DFT results

Na (space group Im-3m) (at 6 GPa) was studied in PBE, where its density of states within about 0.2 eV of the Fermi energy equals 0.372 states/eV per atom, its average Fermi velocity equals 11.70 10⁵ m/s, its Drude ħω_p (rms average over x, y and z) equals 7.088 eV and its direction-averaged ρλ equals 11.08 10⁻¹⁶ Ω m². As measured, Na (Im-3m) at ambient pressure has a plasma energy of 5.91 eV (from optical plasma edge, core polarisation neglected).
Within revPBE, rocksalt AgF (space group Fm-3m) (uniaxial [001] strain of -2.4%) (remark: doubtful) is found to have a density of states within about 0.2 eV of the Fermi energy of 0.161 states/eV per atom.
Ti2CSi (space group Pmmn) was studied in LDA, where its density of states within about 0.2 eV of the Fermi energy equals 0.406 states/eV per atom.
An isolated sheet of FeCoO4 (in-plane strain: +1%, biaxial) was studied in PBE+U, where its density of states within about 0.2 eV of the Fermi energy equals 0.366 states/eV per atom, its spin polarisation of the electronic states near the Fermi level equals 90.52 % and its largest local spin magnetic moment μ_spin equals 3.703 μ_B.